Simulation summary

Si(111), with one CH3 on each top Si atom, recoil ejection of CH3 from the surface, kick along the outward normal to the group CH3 as a whole, which has 1 C-Si bond to the surface and whose C lies 0.40 Å below the highest atom, 1.15 nm² cell at 0 K by RPBE on r2SCAN geometries (remark: the same calculation in r2SCAN missed its lab check on differences between elements' cohesive energies) -> ΔE for removal of neutral CH₃ to infinity (all atoms frozen) 3.11 eV